According to PBEsol+DMFT, the (110) surface of Sc2IrCo [Fm-3m] (6.7 Å film) has a largest paramagnetic-state d-shell local moment at long times of 0.633 μ_B, a max. instantaneous d moment of 1.501 μ_B and a mass enhancement factor of 1.649.

According to PBEsol+DMFT, a neutral Fe vacancy in WFe4Zn [F-43m] (24-atom cell) has a largest paramagnetic-state d-shell local moment at long times of 1.129 μ_B and a max. instantaneous d moment of 2.077 μ_B.